First-principles data

We ran r2SCAN+rVV10 on a 4-atom Mo cluster on α-cristobalite SiO2(101) with 4.9 Si-H per nm² (lowest flat-lying form) (remark: the flat form may be barely stable, or a saddle; the flat form isn't level) and found that its shortest Mo-Mo distance in the cluster is 2.10 Å, its shortest distance to a surface H atom is 2.28 Å, its q_B(cluster) is 0.18 e, its Hirshfeld-partitioned net spin moment on the supported cluster is 0.1 Bohr magnetons and its binding energy of the cluster to the surface, relative to the free cluster in the same frozen geometry (positive if bound) is 0.84 eV.